Simulation summary

Calculations on a tetragonal CoPt5(101) slab [P4/mmm, tetragonal] (10.6 Å thick) with DFT (PBEsol) yield a mean density of states in a window of roughly ±0.2 eV centred on EF of 1.359 states/eV per atom, a spin polarisation near the Fermi level of -11.25 % and a maximum local spin moment of 2.095 μB.

With r2SCAN+D3(BJ)-ATM, we obtain for the neutral Si_{Ga} defect in trigonal CdGa2SiO6 [P-3m1, trigonal] (40-atom supercell, referenced to the pure elements) (remark: doubtful) an E_f of -1.17 eV.

With HSEsol, we obtain for the (010) surface of Mn2HfWO8 [Cmmm] (10.5 Å film) (remark: not the ground state) a theoretical Eg of 2.39 eV.

Calculations on the neutral W_{Ti} defect in cubic TiNbWAl [F-43m, cubic] (32-atom supercell, referenced to the pure elements) with r2SCAN-L (remark: doubtful: it includes the strain energy of another functional's geometry) yield an E_f of 1.33 eV.